First-principles data

r2SCAN meta-GGA run on DyIr2B2 (Fddd) finished: formation enthalpy = -0.85 eV/atom
r2SCAN meta-GGA run on US2O9 (P-1) finished: average net Bader charge per U atom = 3.17 e, average net Bader charge per S atom = 4.02 e, average net Bader charge per O atom = -1.25 e
r2SCAN meta-GGA run on orthorhombic YRuGa (Pnma) finished: CIE 1976 lightness = 77, CIE 1976 a* coordinate = 4, CIELAB yellow-blue coordinate b* = 1, C*_ab = 5
r²SCAN + spin-orbit coupling run on tetragonal Zr2CoRu (P4/mmm) finished: net spin magnetization = 0.19 T
r²SCAN+rVV10 run on rhombohedral Mn3Te8 (R-3) finished: shortest Te–Te bond length = 2.76 Å, minimum Mn–Te interatomic distance = 2.84 Å
r²SCAN+rVV10 run on triclinic C12H12BIN8Pb (P-1) finished: minimum C–H interatomic distance = 1.08 Å, minimum C–N interatomic distance = 1.32 Å, minimum B–N interatomic distance = 1.53 Å, minimum Pb–N interatomic distance = 2.40 Å, minimum H–I interatomic distance = 3.02 Å
r2SCAN meta-GGA run on tetragonal SrAg6Al2 (P4/mmm) finished: imaginary dielectric function ε_2 (interband only) at 3 eV = 3.8, imaginary dielectric function ε_2 (interband only) at 5 eV = 3.9
r2SCAN meta-GGA run on cubic NbCoRhGa (F-43m) finished: onset of interband transitions = 0.71 eV, fraction of incident sunlight absorbed by an opaque specimen = 46 %, light transmittance τ_v of a 10 nm layer = 13 %, mean interband ε″ (800–2500 nm) = 14
r2SCAN meta-GGA run on monoclinic Pt8Cu2Al (C2/m) finished: unscreened free-carrier plasma energy ħω_p = 3.27 eV, minimum Drude plasma frequency over polarization directions = 3.21 eV, −ε′/ε″ (633 nm) = 0.50, fraction of incident sunlight absorbed by an opaque specimen = 30 %, light transmittance τ_v of a 10 nm layer = 16 %, width of the photon-energy range with hyperbolic dispersion = 0.00 eV
r2SCAN meta-GGA run on Ni2GeP (Pbcm) finished: formation enthalpy = -0.36 eV/atom
r²SCAN+rVV10 run on rhombohedral RbHoS2 (R-3m) finished: shear modulus G = 31.4 GPa, Young's modulus = 78.0 GPa, Poisson's ratio ν = 0.24, mass density = 4.92 g/cm³, incompressibility K = 50.2 GPa, universal anisotropy index A^U = 0.60
r2SCAN meta-GGA run on monoclinic Pb4O(PO4)2 (P2_1/c) finished: average net Bader charge per Pb atom = 1.44 e, average net Bader charge per P atom = 3.85 e, average net Bader charge per O atom = -1.49 e